Calculated properties

We ran r2SCAN on a neutral vacancy on the Pt sublattice in Pt11Ge6 (space group No. 21) and found that its M_tot(with vacancy) − M_tot(pristine) is 0.00 μB.